DFT results

## tetragonal Mg2CdZn2Se5 in I-4m2, #119, +1.2% strain applied along the [100] axis
HSE06 hybrid DFT results
calculated Eg (direct): 2.532 eV
E_strain: 0.613 meV per atom
uniaxial tensile stress (negative in compression): 0.701 GPa

## tetragonal Sr2CaRuO6 in I4/m, #87
DFT (PBEsol) results
E_f: -2.29 eV per atom

## hexagonal HfZrB4 in P6/mmm, #191
DFT (PBEsol) results
density of states within about 0.2 eV of the Fermi energy: 0.102 states/eV per atom

## Ag6TeO6 in R-3
r2SCAN0 results
calculated band gap Eg: 2.14 eV

## tetragonal Ta6ON5 in I4/mmm, #139
SevenNet-0 (machine-learned potential) results
bulk modulus B0: 268 GPa

## rhombohedral Al6Si5 in R-3c, #167, at a pressure of 15 GPa
SCAN results
conduction-band effective mass: 0.22 m_e

## monoclinic Sc2In2Al3N7 in Cm, #8, -0.8% strain applied along the [010] axis
r2SCAN meta-GGA results
unit-cell parameter a: 9.793 Å
lattice parameter b: 4.403 Å
c: 6.918 Å
crystallographic density Dx: 5.614 g/cm3
average nearest-neighbor distance ⟨dNN⟩: 2.075 Å
minimum first-shell distance around Sc: 2.152 Å

## tetragonal MnRu2As in P4/mmm, #123, magnetic moments in a 120° spiral
DFT (PBEsol) results
density of states within about 0.4 eV of the Fermi energy: 0.730 states/eV per atom
largest atomic spin magnetic moment: 3.129 μ_B

## C2H6Cd in P21/c
HSE06+D3 results
calculated band gap Eg: 4.87 eV

## orthorhombic Sc3HfN4 in Cmmm, #65, -3% strain applied along the [001] axis
r2SCAN meta-GGA results
density of states within about 0.2 eV of the Fermi energy: 0.136 states/eV per atom
E_strain: 14.77 meV per atom
uniaxial tensile stress (negative in compression): -13.93 GPa

## Ni2AuZn in I4/mmm, -2.25% biaxial strain in the (001) plane
DFT-LDA results
remark: doubtful: the average over energy may be far from the value at the Fermi level itself, and can even change the other way
density of states within about 0.2 eV of the Fermi energy: 0.906 states/eV per atom

## monoclinic Nb5Fe in C2/m, #12, in the unit cell of Zr5Fe
r2SCAN meta-GGA results
density of states within about 0.2 eV of the Fermi energy: 1.349 states/eV per atom
spin polarisation near the Fermi level: 8.69 %
largest atomic spin magnetic moment: 2.736 μ_B